Simulation summary

At the HSE06 (partly with r2SCAN force constants) + T-matrix and Boltzmann transport level, a vanadium substitutional in diamond (carbon) (q = +1, V relaxed off-site, no electron–phonon scattering, defect density 1e20 cm⁻³) (remark: the same calculation in r2SCAN missed its lab check on dopants that give free carriers; from a small supercell, whose images affect the defect strongly) shows a mean phonon scattering rate at 4 THz due solely to defect-induced IFC changes of 0.25 ns⁻¹, a mean phonon scattering rate at 6 THz due solely to defect-induced IFC changes of 1.3 ns⁻¹, a mean phonon scattering rate at 8 THz due solely to defect-induced IFC changes of 4.5 ns⁻¹, a mean phonon scattering rate at 12 THz due solely to defect-induced IFC changes of 30 ns⁻¹, a mean phonon scattering rate at 16 THz due solely to defect-induced IFC changes of 160 ns⁻¹ and a mean phonon scattering rate at 24 THz due solely to defect-induced IFC changes of 130 ns⁻¹. At the r2SCAN + T-matrix and Boltzmann transport level, a Cl substitutional in silicon (q = +1, n_def = 1 × 10²⁰ cm⁻³, no scattering by free carriers) (remark: this method missed its lab check on dopants that give free carriers; rough, as its electronic state depends on the k-points; rough, as an atom is too loosely held to be harmonic; its structure depends on the supercell's size) shows a mean phonon scattering rate at 1 THz due solely to defect-induced IFC changes of 0.83 ns⁻¹, a mean phonon scattering rate at 1.5 THz due solely to defect-induced IFC changes of 6.9 ns⁻¹, a mean phonon scattering rate at 2 THz due solely to defect-induced IFC changes of 190 ns⁻¹, a mean phonon scattering rate at 3 THz due solely to defect-induced IFC changes of 150 ns⁻¹, a mean phonon scattering rate at 4 THz due solely to defect-induced IFC changes of 170 ns⁻¹ and a mean phonon scattering rate at 6 THz due solely to defect-induced IFC changes of 120 ns⁻¹. At the PBEsol (partly with r2SCAN force constants) + T-matrix and Boltzmann transport level, Zn on C's site in 4H-SiC (P63mc) (4H polytype, hexagonal (h) C site, charge +1, 3 unpaired electrons, no free-carrier scattering, 1e20 defects/cm³) (remark: the same calculation in r2SCAN missed its lab check on dopants that give free carriers; the defect's scattering is probably a little low; leaves out scattering by the defect's spin or reorientation; from a small supercell, whose images affect the defect strongly) shows a mean phonon scattering rate at 2 THz due solely to defect-induced IFC changes of 0.34 ns⁻¹, a mean phonon scattering rate at 3 THz due solely to defect-induced IFC changes of 2.0 ns⁻¹, a mean phonon scattering rate at 4 THz due solely to defect-induced IFC changes of 8.8 ns⁻¹, a mean phonon scattering rate at 6 THz due solely to defect-induced IFC changes of 260 ns⁻¹, a mean phonon scattering rate at 8 THz due solely to defect-induced IFC changes of 130 ns⁻¹ and a mean phonon scattering rate at 12 THz due solely to defect-induced IFC changes of 110 ns⁻¹. According to HSE06 (partly with r2SCAN force constants) + T-matrix and Boltzmann transport, interstitial O in wurtzite AlN (P63mc) (charge +1, 1 unpaired electron, no free-carrier scattering, 1e20 defects/cm³) (remark: the same calculation in r2SCAN missed its lab check on dopants that give free carriers; the defect's scattering is probably a little low; leaves out scattering by the defect's spin or reorientation) has a mean phonon scattering rate at 2 THz due solely to defect-induced IFC changes of 0.27 ns⁻¹, a mean phonon scattering rate at 3 THz due solely to defect-induced IFC changes of 1.7 ns⁻¹, a mean phonon scattering rate at 4 THz due solely to defect-induced IFC changes of 7.1 ns⁻¹, a mean phonon scattering rate at 6 THz due solely to defect-induced IFC changes of 98 ns⁻¹, a mean phonon scattering rate at 8 THz due solely to defect-induced IFC changes of 100 ns⁻¹ and a mean phonon scattering rate at 12 THz due solely to defect-induced IFC changes of 60 ns⁻¹. At the r2SCAN + T-matrix and Boltzmann transport level, a Sc-for-In substitution in indium gallium zinc oxide (R3m, rhombohedral) (ordered host, 1×10²⁰ defects per cm³ in charge state 0) (remark: this method missed its lab check; the real, disordered material conducts heat much less well) shows a mean phonon scattering rate at 0.5 THz due solely to defect-induced IFC changes of 0.00017 ns⁻¹, a mean phonon scattering rate at 1 THz due solely to defect-induced IFC changes of 0.0028 ns⁻¹, a mean phonon scattering rate at 1.5 THz due solely to defect-induced IFC changes of 0.021 ns⁻¹, a mean phonon scattering rate at 2 THz due solely to defect-induced IFC changes of 0.17 ns⁻¹, a mean phonon scattering rate at 3 THz due solely to defect-induced IFC changes of 12 ns⁻¹ and a mean phonon scattering rate at 4 THz due solely to defect-induced IFC changes of 8.9 ns⁻¹. At the PBEsol (partly with r2SCAN force constants) + T-matrix and Boltzmann transport level, Ta on Ga's site in β-Ga2O3 (C2/m) (octahedral Ga site, charge +2, no free-carrier scattering, 1e20 defects/cm³) (remark: the same calculation in r2SCAN missed its lab check on dopants that give free carriers; the defect's scattering is probably a little low) shows a mean phonon scattering rate at 1.5 THz due solely to defect-induced IFC changes of 3.6 ns⁻¹, a mean phonon scattering rate at 2 THz due solely to defect-induced IFC changes of 20 ns⁻¹, a mean phonon scattering rate at 3 THz due solely to defect-induced IFC changes of 120 ns⁻¹, a mean phonon scattering rate at 4 THz due solely to defect-induced IFC changes of 86 ns⁻¹ and a mean phonon scattering rate at 6 THz due solely to defect-induced IFC changes of 75 ns⁻¹. At the PBEsol (partly with r2SCAN force constants) + T-matrix and Boltzmann transport level, a La-for-Ga substitution in gallium arsenide (1×10²⁰ cm⁻³ neutral defects, La displaced from the lattice site after relaxation) (remark: the same calculation in r2SCAN missed its lab check; from a small supercell, whose images affect the defect strongly) shows a mean phonon scattering rate at 0.5 THz due solely to defect-induced IFC changes of 0.17 ns⁻¹, a mean phonon scattering rate at 1 THz due solely to defect-induced IFC changes of 4.5 ns⁻¹, a mean phonon scattering rate at 1.5 THz due solely to defect-induced IFC changes of 110 ns⁻¹, a mean phonon scattering rate at 2 THz due solely to defect-induced IFC changes of 92 ns⁻¹, a mean phonon scattering rate at 3 THz due solely to defect-induced IFC changes of 77 ns⁻¹ and a mean phonon scattering rate at 4 THz due solely to defect-induced IFC changes of 69 ns⁻¹. At the r2SCAN + T-matrix and Boltzmann transport level, Mg on Be's site in wurtzite BeO (P63mc) (charge -2, no free-carrier scattering, 1e20 defects/cm³) (remark: this method missed its lab check on dopants that give free carriers; the defect's scattering is probably a little low) shows a mean phonon scattering rate at 3 THz due solely to defect-induced IFC changes of 150 ns⁻¹, a mean phonon scattering rate at 4 THz due solely to defect-induced IFC changes of 400 ns⁻¹, a mean phonon scattering rate at 6 THz due solely to defect-induced IFC changes of 100 ns⁻¹, a mean phonon scattering rate at 8 THz due solely to defect-induced IFC changes of 210 ns⁻¹, a mean phonon scattering rate at 12 THz due solely to defect-induced IFC changes of 230 ns⁻¹ and a mean phonon scattering rate at 16 THz due solely to defect-induced IFC changes of 240 ns⁻¹. According to PBEsol (partly with r2SCAN force constants) + T-matrix and Boltzmann transport, H at an interstitial site in gallium phosphide (q = -1, n_def = 1 × 10²⁰ cm⁻³, no scattering by free carriers) (remark: the same calculation in r2SCAN missed its lab check on dopants that give free carriers; the defect's scattering is probably a little low) has a mean phonon scattering rate at 0.5 THz due solely to defect-induced IFC changes of 0.027 ns⁻¹, a mean phonon scattering rate at 1 THz due solely to defect-induced IFC changes of 0.91 ns⁻¹, a mean phonon scattering rate at 1.5 THz due solely to defect-induced IFC changes of 140 ns⁻¹, a mean phonon scattering rate at 2 THz due solely to defect-induced IFC changes of 45 ns⁻¹ and a mean phonon scattering rate at 3 THz due solely to defect-induced IFC changes of 49 ns⁻¹. At the HSE06 (partly with r2SCAN force constants) + T-matrix and Boltzmann transport level, a Se-for-O substitution in α-alumina (R-3c, rhombohedral) (neutral defects at 1e20 cm⁻³) (remark: the same calculation in r2SCAN missed its lab check) shows a mean phonon scattering rate at 2 THz due solely to defect-induced IFC changes of 0.85 ns⁻¹, a mean phonon scattering rate at 3 THz due solely to defect-induced IFC changes of 5.0 ns⁻¹, a mean phonon scattering rate at 4 THz due solely to defect-induced IFC changes of 21 ns⁻¹, a mean phonon scattering rate at 6 THz due solely to defect-induced IFC changes of 210 ns⁻¹, a mean phonon scattering rate at 8 THz due solely to defect-induced IFC changes of 180 ns⁻¹ and a mean phonon scattering rate at 12 THz due solely to defect-induced IFC changes of 210 ns⁻¹. According to r2SCAN + T-matrix and Boltzmann transport, F at an interstitial site in zinc-blende boron nitride (q = -1, n_def = 1 × 10²⁰ cm⁻³, no scattering by free carriers) (remark: this method missed its lab check on dopants that give free carriers; the defect's scattering is probably a little low) has a mean phonon scattering rate at 3 THz due solely to defect-induced IFC changes of 0.55 ns⁻¹, a mean phonon scattering rate at 4 THz due solely to defect-induced IFC changes of 1.8 ns⁻¹, a mean phonon scattering rate at 6 THz due solely to defect-induced IFC changes of 11 ns⁻¹, a mean phonon scattering rate at 8 THz due solely to defect-induced IFC changes of 39 ns⁻¹, a mean phonon scattering rate at 12 THz due solely to defect-induced IFC changes of 300 ns⁻¹ and a mean phonon scattering rate at 16 THz due solely to defect-induced IFC changes of 210 ns⁻¹. At the HSE06 (partly with r2SCAN force constants) + T-matrix and Boltzmann transport level, a Zr-for-Si substitution in zinc-blende Ge0.5Si0.5 (modeled as ordered, 1 x 10^20 uncharged defects per cm^3, with off-centering of the zirconium atom) (remark: the same calculation in r2SCAN missed its lab check; from a small supercell, whose images affect the defect strongly; the real, disordered material conducts heat much less well) shows a mean phonon scattering rate at 0.5 THz due solely to defect-induced IFC changes of 0.048 ns⁻¹, a mean phonon scattering rate at 1 THz due solely to defect-induced IFC changes of 0.88 ns⁻¹, a mean phonon scattering rate at 1.5 THz due solely to defect-induced IFC changes of 6.2 ns⁻¹, a mean phonon scattering rate at 2 THz due solely to defect-induced IFC changes of 46 ns⁻¹, a mean phonon scattering rate at 3 THz due solely to defect-induced IFC changes of 140 ns⁻¹ and a mean phonon scattering rate at 4 THz due solely to defect-induced IFC changes of 93 ns⁻¹.